Computed values

We ran r²SCAN + T-matrix and Boltzmann transport on the point defect Cl_C in 4H-silicon carbide [P63mc] (4H, hex. C site, net charge +3, 1E+20 defects/cc, excl. free-carrier scattering, orientation avg.) (remark: this method missed its lab check on dopants that give free carriers; the defect's scattering is probably a little low) and found that its drop in κ_lat at T = 300 K is 47 % and its Δ(1/κ) at 300 K is 2.1 m K/kW.